crystal  case  theory  spin-up minus spin-down electron count in the atom's Voronoi cell [electrons]
silicon  V_Si–Ga_Si complex, charge 0, spin 1/2, about Cs symmetry, nucleus: Si with 4 Si at 2.35 to 2.36 Å, 3.83 Å from the atom with the most spin, mean of 2 alike  DD-PBE0 on HSE06 geometries  0.036